crystal & space group & theory & E − E(Imma ordering) [meV per atom] \\
\hline
MgSnO2 & P4/nmm & DFT-PBE & -22.50 \\